Simulation summary

- HgSnF6 (R-3): r²SCAN+rVV10 E_form -2.3 eV atom⁻¹
- Ti5Si4 (211) (P4_12_12, tetragonal): DFT (PBEsol) surface energy per unit area 2.3 J m⁻²